1. CrIn3F6 (#128): r²SCAN+U paramagnetic Curie temperature θ_p -3.5 K
2. PdRuNiTa (#47): r2SCAN meta-GGA DOS at E_F 0.54 per eV per atom
3. PbK2F4 (#55): r²SCAN + SOC spin splitting ΔE_VB 0.00 meV, VB spin-splitting coefficient α 0.00 eV Å, spin splitting of the conduction band 0.00 meV, spin-splitting parameter α of the conduction band 0.00 eV Å
4. NiCo3Mn4 (#123): r2SCAN meta-GGA shortest Mn–Co bond length 2.46 Å, shortest Mn–Ni bond length 2.51 Å
5. In4Se3S2 (#12): r²SCAN+rVV10 plasma energy 3.70 eV, RMS Fermi velocity 7.70 ×10⁵ m/s, λ × ρ_0 28.5 ×10⁻¹⁶ Ω m², lowest free-carrier plasma energy 2.41 eV, maximum Drude plasma frequency 4.74 eV, ρλ product along the best axis 18.1 ×10⁻¹⁶ Ω m²
6. RhRuScSb (#216): r2SCAN meta-GGA μ_Sc -0.05 Bohr magnetons, μ_Ru 0.61 Bohr magnetons, μ_Rh 0.46 Bohr magnetons, μ_Sb 0.03 Bohr magnetons
7. Sn12Cu4Sr (#204): r2SCAN meta-GGA DOS at E_F 0.41 per eV per atom
8. In8Au2Pt3 (#65): r2SCAN meta-GGA shortest Pt–In bond length 2.77 Å, shortest Au–In bond length 2.78 Å
9. Sn3Y10Te3 (#189): r2SCAN meta-GGA (remark: metallic, and in good metals electrons carry most of the heat) ratio of bulk to shear moduli (K/G) 1.66, longitudinal elastic wave velocity (v_l) 4.38 km s⁻¹, shear wave velocity 2.53 km s⁻¹, average sound speed v_avg 2.81 km s⁻¹, Debye temperature 276 K, amorphous limit of the lattice thermal conductivity 0.57 W m⁻¹ K⁻¹
10. CaNi2Rh3 (P6/mmm): r2SCAN meta-GGA free-carrier plasma energy without interband screening 5.00 eV, minimum Drude plasma frequency over polarization directions 4.34 eV, lowest plasmon energy 9.41 eV, plasmonic quality factor −ε_1/ε_2 at 633 nm 0.61, solar absorptance α_s (opaque) 27 %, visible light transmission (VLT) through a 10 nm film 16 %
11. Zn4TaTi (#47): r2SCAN meta-GGA magnetic moment 0.00 Bohr magnetons per atom
12. UHBr2 (#160): r²SCAN+rVV10 DOS effective mass m_d* of the conduction band 2.4 m₀, 300 K effective density of conduction-band states N_C 9.5e+19 cm^-3, separation between the lowest conduction band and the next one of the same spin 0.01 eV, effective mass of a hole (m*_h) 13 m₀, hole density-of-states effective mass 20 m₀, hole effective density of states (Nv) at 300 K 2.2e+21 cm^-3